Calculated properties

DFT-LDA predicts that an isolated sheet of VZrS₂Se₂ (space group P2/m) (1 layer) has an electronic DOS in a window of about ±0.2 eV centered on the Fermi energy of 0.653 states/eV per atom, a spin polarization ratio near the Fermi energy of 75.34 % and a largest single-site spin moment (m_max) of 0.891 μB. rev-vdW-DF2 predicts that an As-for-S substitution in a sheet of WSTe (1 in 12) (remark: doubtful) has a WF of 5.06 eV. DFT-LDA predicts that a (001)-oriented surface of Al₄Cu₂Ti₃ (space group C2/m) (20.3 Å film) has a WF of 4.38 eV. r²SCAN gives a neutral Sn vacancy (site 5 of 5) in Sn5Ge2Si9 (space group P1) (32-atom cell) a mean radial displacement of the defect's first coordination shell (positive outward) of -0.304 Å and a displacement d_max of the most displaced host atom of 1.050 Å.